Simulation summary

| formula | space group | case | method | result |
|---|---|---|---|---|
| VTi4N4(0 0 1) surface | I4/m, no. 87 | 6.3 Å thick film | HSE06 | work function 2.7 eV |
| RbCl2F | Cm, no. 8 | substitutional sulfur impurity at the fluorine site, 1 of 9 replaced | PBEsol | net μ_spin per cell 1 Bohr magnetons; largest local spin magnetic moment μ_spin 0.338 Bohr magnetons |